With PBEsol, we obtain for rhombohedral TaTiC2 (R-3m) (uniaxially strained by +1% along [0001]) a lattice constant a of 3.090 Å, a lattice constant c of 15.27 Å, a density of 9.978 g/cm³, a mean distance to the nearest neighbour of 2.185 Å, a shortest distance from Ta to its first shell of neighbours of 2.204 Å and a longest distance from Ta to its first shell of neighbours of 2.204 Å.